| Crystal | Space group | System | Theory | Result |
|---|---|---|---|---|
| gamma-Ni₂SiO₄ | - | -1.6% isotropic strain within the (110) plane | r²SCAN | minimum optical phonon frequency ω_min at the Γ point (imaginary modes negative) 166.3 1/cm |
| tetragonal BaCuGa | P4/nmm | - | PBEsol | minimum optical phonon frequency ω_min at the Γ point (imaginary modes negative) 17.80 1/cm |
| BaRuSb | P4/nmm | - | AM05 | minimum optical phonon frequency ω_min at the Γ point (imaginary modes negative) 77.84 1/cm |
| rhombohedral Na₃MnH₆ | R-3 | - | r²SCAN | minimum optical phonon frequency ω_min at the Γ point (imaginary modes negative) -50.97 1/cm |
| cubic Cd₄LaY | F-43m | - | HSE06 | minimum optical phonon frequency ω_min at the Γ point (imaginary modes negative) 60.56 1/cm |
| tetragonal Be₂SnSiAs₄ | I-4 | +1.6% isotropic strain within the (110) plane | r²SCAN | minimum optical phonon frequency ω_min at the Γ point (imaginary modes negative) 101.9 1/cm |
| InGa3N2As2 | P3m1 | - | r²SCAN | minimum optical phonon frequency ω_min at the Γ point (imaginary modes negative) 34.76 1/cm |
| AgInBr4 | I-4 | at 3 GPa | PET-MAD-S 1.6 (machine-learned potential) | minimum optical phonon frequency ω_min at the Γ point (imaginary modes negative) 39.94 1/cm |
| cubic BaMgIn₂ | Fm-3m | - | PBEsol | minimum optical phonon frequency ω_min at the Γ point (imaginary modes negative) 71.01 1/cm |
| monoclinic YBS₃ | C2/m | +0.75% isotropic strain within the (001) plane | PBEsol | minimum optical phonon frequency ω_min at the Γ point (imaginary modes negative) 108.0 1/cm |
| tetragonal Zr₄ZnSn | I422 | - | PBEsol | minimum optical phonon frequency ω_min at the Γ point (imaginary modes negative) 73.02 1/cm; phonon contribution to the basal-plane electrical resistivity at 300 K 88.37 μΩ cm; ρph(300 K) along c 36.30 μΩ cm; λe-ph 0.490; electron mean free path at 300 K 2.834 nm |
| ZnGa2SiP4 | I-42m | - | MACE-MPA-0+D3(BJ) (machine-learned potential) | minimum optical phonon frequency ω_min at the Γ point (imaginary modes negative) 96.52 1/cm |
| rhombohedral HgZn₄SSe₄ | R3m | under biaxial strain of +1% in the (10-10) plane, other dimensions fixed | MACE-MPA-0 (machine-learned potential) | minimum optical phonon frequency ω_min at the Γ point (imaginary modes negative) 24.12 1/cm |
| rhombohedral Sn₃Si₅ | R3m | external pressure of 4 GPa | MACE-MPA-0 (machine-learned potential) | minimum optical phonon frequency ω_min at the Γ point (imaginary modes negative) 47.24 1/cm |
| Zr2Ni2Sn | Cmmm | +0.75% biaxial strain in the (010) plane | r²SCAN | minimum optical phonon frequency ω_min at the Γ point (imaginary modes negative) 90.48 1/cm |
| tetragonal Sb₂Te₃ | I4₁md | fixed In₂Te₃ cell | r²SCAN | minimum optical phonon frequency ω_min at the Γ point (imaginary modes negative) -66.18 1/cm |